According to rev-vdW-DF2, the reaction ScCp3* → ScCp2* + (Cp)* on Al/Sc-terminated Al3Sc(111) precovered with 2.5 (Cp) per nm² (2.03 nm² cell) (remark: this method missed its lab check on clean surfaces' barriers; the surface itself rearranges; an adsorbed state may be short-lived; only an estimate, as no saddle converged) has an Ea from the adsorbed reactant of 0.77 eV.
At the RPBE//rev-vdW-DF2 level, Mo(acac)3(ads) → Mo(CH3C(O)CC(CH3)O)(acac)2(ads) + H(ads) on acac-precovered Mo(110) (1.1 acac/nm²) (1.75 nm² cell, acac: acetylacetonate) (remark: the layer rearranges into a higher form than its reference, and a lower one may exist; the search may have missed a lower arrangement of the layer) shows an Ea from the adsorbed reactant of 0.34 eV, a transition-state energy relative to the gas-phase reactant of -0.14 eV and a ΔΔE_TS (covered − clean, each vs. gas phase) of 1.22 eV.
At the rev-vdW-DF2 level, HCHO* → HCO* + H*, Ir(111), 2.5 Me-amd nm⁻² precoverage (1.61 nm² cell, Me-amd: N,N'-dimethylacetamidinate) (remark: this method missed its lab check on clean surfaces' barriers) shows an Ea from the adsorbed reactant of 0.12 eV and a reverse barrier referenced to the products adsorbed separately of 0.69 eV.
According to rev-vdW-DF2, the reaction cyclo[C(CH2CH3)(SiI2)CHCHCHCH]* → cyclo[C(CH2CH3)(SiI)CHCHCHCH]* + I* on Co/Si-terminated CoSi2(110) (remark: this method missed its lab check) has an Ea from the adsorbed reactant of 0.08 eV.
According to optB88-vdW//rev-vdW-DF2, Hhfac(ads) → hfac(ads) + H(ads) on Rh(100) (Hhfac: hexafluoroacetylacetone (enol), hfac: hexafluoroacetylacetonate) (remark: the same calculation in rev-vdW-DF2 missed its lab check) has an Ea from the adsorbed reactant of 0.93 eV and a transition-state energy relative to the gas-phase reactant of -1.54 eV.
According to optB88-vdW//rev-vdW-DF2, the reaction AlI3* → AlI2* + I* on Al/Ni-terminated NiAl(110) precovered with 2.4 dmap per nm² (1.64 nm² cell, dmap: 1-dimethylamino-2-propoxide) (remark: the same calculation in rev-vdW-DF2 missed its lab check on clean surfaces' barriers; it may split as it lands; the layer has a lower arrangement that the search missed; the saddle has no imaginary mode on a rigid slab) has an Ea from the adsorbed reactant of 0.40 eV.
At the rev-vdW-DF2 level, the reaction Co(acac)3* → Co(CH3C(O)CHC(CH2)O)(acac)2* + H* on Co/Si-terminated CoSi(100) precovered with 3.8 I per nm² (1.56 nm² cell, acac: acetylacetonate) (remark: this method missed its lab check on clean surfaces' barriers; the search may have missed a lower arrangement of the layer) shows an Ea from the adsorbed reactant of 1.19 eV and a ΔΔE_TS (covered − clean, each vs. gas phase) of 1.29 eV.
According to RPBE//rev-vdW-DF2, CH3CHCH* → CH3CCH* + H* on Al/Cu-terminated θ-CuAl2(101) has an Ea from the adsorbed reactant of 1.37 eV.
At the rev-vdW-DF2 level, the reaction Ru(C6H6)(tmm)* → Ru(CH2C(CH)CH2)(C6H6)* + H* on Ru(0001) precovered with 7.5 NH per nm² (1.59 nm² cell, tmm: trimethylenemethane) (remark: this method missed its lab check on clean surfaces' barriers; the layer has a lower arrangement that the search missed) shows an Ea from the adsorbed reactant of 0.74 eV and a ΔΔE_TS (covered − clean, each vs. gas phase) of 0.97 eV.
According to RPBE//rev-vdW-DF2, the surface reaction SiHCl3* → SiCl3* + H* on silicon-terminated NbSi2(10-12) precovered with 7.8 CH3/nm² (1.53 nm² cell) (remark: the surface itself rearranges; the layer rearranges into a higher form than its reference, and a lower one may exist; may include a further rebuilding of the surface; the saddle is mainly another motion than the bond's breaking; the reactant is unbound in this method, so this means little) has an Ea from the adsorbed reactant of 1.96 eV.
According to r2SCAN+rVV10//rev-vdW-DF2, the reaction Al(CH3CH(CH2)CH3)2(acac)* → Al(CH3CH(CH2)CH3)(acac)* + CH3CH(CH2)CH3* on Al/Cu-terminated η2-CuAl(001) (axes b < c < a) (acac: acetylacetonate) (remark: the same calculation in rev-vdW-DF2 missed its lab check) has an Ea from the adsorbed reactant of 0.41 eV and a transition-state energy relative to the gas-phase reactant of -2.18 eV.
According to rev-vdW-DF2, the reaction C2H2* → 2 CH* on Si-terminated Mo3Si(110) precovered with 11.8 N per nm² (1.35 nm² cell) (remark: this method missed its lab check on clean surfaces' barriers; the surface itself rearranges; the layer rearranges into a higher form than its reference, and a lower one may exist; the layer has a lower arrangement that the search missed; the layer rearranges into a lower form than its reference; may include a further rebuilding of the surface) has an Ea from the adsorbed reactant of 1.31 eV and a reverse barrier referenced to the products adsorbed separately of 1.96 eV.
According to optB88-vdW//rev-vdW-DF2, CH3C(CH3)C(CH3)CH3* dissociation to CH3C(CH2)C(CH3)CH3* + H* on the RuAl(110) surface exposing both Al and Ru (remark: the same calculation in rev-vdW-DF2 missed its lab check) has an Ea from the adsorbed reactant of 0.45 eV and a transition-state energy relative to the gas-phase reactant of -0.71 eV.
At the RPBE//rev-vdW-DF2 level, SiH3SiHSiH3* → SiH3SiH* + SiH3* on Si-terminated Mo5Si3(110) shows an Ea from the adsorbed reactant of 0.42 eV.
According to optB88-vdW//rev-vdW-DF2, the reaction Al(N(CH3)2)(Me-amd)* → Al(N(CH3)2)* + Me-amd* on Al-terminated Ni2Al3(10-11) (Me-amd: N,N'-dimethylacetamidinate) (remark: the same calculation in rev-vdW-DF2 missed its lab check) has an Ea from the adsorbed reactant of 0.79 eV.
According to RPBE//rev-vdW-DF2, dissociation of adsorbed SiH3Cl into SiH3* and Cl* on Si-terminated MoSi2(112) (tetragonal phase) bearing 1.8 C6H6 per nm² (1.65 nm² cell) (remark: the reactant is unbound in this method, so this means little) has an Ea from the adsorbed reactant of 0.79 eV.
At the rev-vdW-DF2 level, the reaction Hf(N(CH3)2)3(NH2)(Cp)* → Hf(N(CH3)2)2(NH2)(Cp)* + N(CH3)2* on Hf/N-terminated HfN(100) (remark: this method missed its lab check) shows an Ea from the adsorbed reactant of 0.49 eV.
At the rev-vdW-DF2 level, CH3CHCHC* dissociation to CH2CHCHC* + H* at the (0001) surface of cobalt (remark: this method missed its lab check) shows an Ea from the adsorbed reactant of 0.37 eV.
According to optB88-vdW//rev-vdW-DF2, SiH3N(CH3)2(ads) → SiH2N(CH3)2(ads) + H(ads) on WSi2(112) (tetragonal, Si termination, W precoverage 18.5 nm⁻²) (1.24 nm² cell) (remark: the same calculation in rev-vdW-DF2 missed its lab check on clean surfaces' barriers; a pose with a barely broken bond is lower; an adsorbed state may be short-lived; it may split as it lands; the saddle has no imaginary mode on a rigid slab; the layer is metastable) has an Ea from the adsorbed reactant of 0.14 eV.
At the optB88-vdW//rev-vdW-DF2 level, cleavage of Ti(CH3)Cl3* into Ti(CH2)Cl3* + H* on a C54-type TiSi2(111) slab terminated by Si and pre-covered by 17.6 H per nm² (1.36 nm² cell) (remark: the same calculation in rev-vdW-DF2 missed its lab check on clean surfaces' barriers; the surface itself rearranges; the layer rearranges into a higher form than its reference, and a lower one may exist; it may split as it lands; the layer has a lower arrangement that the search missed; the search may have missed a lower arrangement of the layer; may include a further rebuilding of the surface) shows an Ea from the adsorbed reactant of 1.55 eV.